Simulation summary

In the lab, CuAlS2 (I-42d) shows a band gap of 3.49 eV (chalcopyrite, direct). With DD-RSH-CAM with spin-orbit coupling, we obtain for chalcopyrite CuAlS₂ [I4̄2d, No. 122] a theoretical band gap of 4.01 eV.
With r2SCAN, we obtain for Cd5SeS4 [R3m] a theoretical band gap of 1.18 eV.
With HSE06, we obtain for AuCrS₂ [R3̄m, No. 166] a theoretical band gap of 1.86 eV.
Calculations on CsTbTe4 [P4/nbm] with HSE06 (remark: 4f levels left out) yield a theoretical band gap of 0.73 eV.